Computed values

Compound & Space group & Theory & Theoretical E_gap [eV] & lab value \\
\hline
Lu₂GeTe & I4₁/amd & HSE06 & 0.00 & - \\
BaZr(BO3)2 & R-3c & DD-r2SCANH with spin-orbit coupling & 7.76 & - \\
Nb₃₁PdN₃₂ & Pm3̄m & r2SCAN & 0.00 & - \\
GaLaTeO₆ & P3̄1c & DD-RSH-CAM with spin-orbit coupling & 6.99 & - \\
Nb₄Ti₃Sr₂O₁₈ & P2₁/c & GW (G0W0 from r2SCAN) & 4.68 & - \\
marcasite-type OsSb₂ & - & HSE06 & 0.83 & band gap 0.2 eV \\
Sn₂₄Ge₇O₄₀Se & P1 & r2SCANh & 2.60 & - \\
monoclinic As2Se3 & P21/c & HSE06 & 1.98 & band gap 1.85 eV \\
orthorhombic BiSbSe3 & Pnma & HSE06 & 1.34 & - \\
Yb₃B₅O₁₂ & Pmna & HSE06 & 4.40 & - \\
HfCa₁₆Ge₁₅N₃₂ & I4̄ & r2SCANh & 4.09 & - \\
AlNb₄GeC₂ & P6̄m2 & r2SCAN & 0.00 & - \\
Mg3CoCr8F48 & P-1 & r2SCAN+U+rVV10 & 0.00 & - \\
cubic perovskite HgCsF₃ & - & HSE06 & 2.43 & - \\
CoNbB₂ & Pnma & PBEsol & 0.00 & - \\
NbHf₄N₅ & I4/m & PBEsol & 0.00 & - \\